crystal, system, method, remark, d_min(C_ads-Ti_surf) [angstrom], d_min(O_ads-Ti_surf) [angstrom], "largest C-O bond length change, adsorbed minus free molecule [angstrom]", largest change in C–C bond distance upon adsorption [angstrom], "largest O-H bond length change, adsorbed minus free molecule [angstrom]"
hexafluoroacetylacetone (enol) adsorbed on bare Ti(0001), "coverage 0.84 per nm², intact", r²SCAN+rVV10, "the slab's magnetism is unchecked; the slab's magnetism is probably much exaggerated; at best metastable, as a reacted form is lower in r2SCAN+rVV10", 2.28, 2.06, 0.214, 0.150, -0.033